DFT results

CsNa2CuO2 (I4/mmm); DFT-PBEsol; lowest zone-centre optic mode frequency (negative when imaginary): 42.82 cm⁻¹; mean high-frequency relative permittivity: 3.965; long-wavelength refractive index n∞ averaged over polarisation directions: 1.991; ne − no: 0.011
tetragonal Mg2Zn3O5 (I-4m2, no. 119), external pressure of 3 GPa; r2SCAN0; computed smallest valence-to-conduction band gap at the same k-point: 4.232 eV [measured: Zn0.6Mg0.4O (alloy, wurtzite, P63mc): optical gap = 4.35 eV (film, 298 K, direct-gap plot, excitonic edge, barrier layer, optical transmittance)]